First-principles data

Within HSE06+rVV10 on r²SCAN+rVV10 geometries, one hafnium atom on free-standing monolayer 1H-WS$_{2}$ with a vacancy of one tungsten and three of its sulfur neighbours (cut from the upper face) (adsorption from the upper side, 77 sheet atoms per supercell) is found to have a HOMO energy relative to the vacuum level on the atom's side of -6.06 eV and an E$_{LUMO}$ − E$_{vac}$ (atom side) of -5.53 eV.
Within r²SCAN+rVV10, one Rh atom on free-standing monolayer 1T-ZrS2 with two S vacancies, one in each face and as close as they can be (where it lands, in a periodic sheet of 46 atoms) (remark: the spin state depends on the k-mesh) is found to have a HOMO energy relative to the vacuum level on the atom's side of -5.19 eV and an E$_{LUMO}$ − E$_{vac}$ (atom side) of -5.03 eV.